Simulation summary

Hf5Fe4Pd(101) slab (P4/mmm), 9.1-Å-thick slab by HSE12s (remark: doubtful: it includes the strain energy of another functional's geometry) → surface energy 1.3 J/m2
VMo2B2(101) slab (P4/mbm), 5.5-Å-thick slab by DFT-r2SCAN → mean distance to the nearest neighbour 2.074 Å, distance between the film's outermost nuclei 4.697 Å, shortest distance between two atoms 1.762 Å
La5Se4S(110) slab (I4/mmm), 6.0-Å-thick slab by DFT-PBEsol → work function 2.7 eV
Ca6AuAg(100) slab (I4/mmm), 10.4-Å-thick slab by optB88-vdW (remark: doubtful: it includes the strain energy of another functional's geometry) → surface energy 0.6 J/m2
Ag3Sn (P63/mmc), neutral Sn on the Ag site (SnAg), 24-atom host supercell by DFT-r2SCAN → mean outward shift of the defect site's first shell of neighbours 0.055 Å, largest shift of a host atom 0.119 Å
Ba3YSb3 (C2/c), neutral vacant Sb site (VSb) (next to 6 Ba and 1 Y), 28-atom supercell, elemental reference states by DFT-HSE06 (remark: doubtful: it includes the strain energy of another functional's geometry) → formation energy 3.5 eV
ScGaN2(010) slab (Cm), 6.7-Å-thick slab by HISS → computed smallest direct gap 3.249 eV
TiCo2Pt (P42/mmc), neutral vacant Co site (VCo) (site 2 of 2), 32-atom host supercell by DFT-PBEsol → density of states within about 0.4 eV of the Fermi level 0.963 states/eV per atom, spin polarisation near the Fermi level -42.22 %, net spin moment of the cell 11.63 μB, largest spin moment on one atom 1.213 μB
In2Al2P3As (Cmm2), neutral vacant As site (VAs), 32-atom supercell, elemental reference states by DFT-r2SCAN → formation energy 3.6 eV
LiLa2TaO6 (R-3) by DFT-PBEsol → hole mass (harmonic mean over directions) 1.363 m_e
Zr5TaRu8Al2 (P2/m) by DFT-r2SCAN → formation energy -0.8 eV/atom
Mg6ZnIn2 (P-62m), neutral In-on-Mg antisite (13-fold site), 27-atom cell, from the pure elements by DFT-r2SCAN → formation energy 0.3 eV